Computed values

Hf4GaPN2 [P-6m2] | DFT (r2SCAN) | cell volume per atom: 15.0 Å3/atom